Calculated properties

Formula & System & Theory & Remark & Result \\
\hline
manganese replacing molybdenum at a (112)[1$\bar{1}$0] symmetrical tilt boundary in C11b MoSi$_{2}$ & 4.89 solute atoms per nm² & DFT-r2SCAN & - & minimum Mn-Si internuclear distance 2.41 Å; Bader charge of the Mn solute 0.23 e; grain boundary expansion relative to the clean boundary, measured along the boundary normal -0.07 Å \\
Mn substituting for Si at the (110) twin boundary in MnP-type NiSi & 2.94 solute atoms per nm² & DFT-r2SCAN & - & minimum Mn-Si internuclear distance 2.46 Å; minimum Mn-Ni internuclear distance 2.47 Å; Bader charge of the Mn solute 0.73 e; grain boundary expansion relative to the clean boundary, measured along the boundary normal 0.00 Å; local magnetic moment on the Mn solute 3.71 μ_B \\
Mn in place of Ti at the (011) twin boundary in C54-phase TiSi$_{2}$ & 3.53 solute atoms per nm², with a the shortest axis and c the longest & DFT-r2SCAN & the solute's site lies off the boundary plane & minimum Mn-Si internuclear distance 2.42 Å; Bader charge of the Mn solute 0.34 e; grain boundary expansion relative to the clean boundary, measured along the boundary normal -0.08 Å \\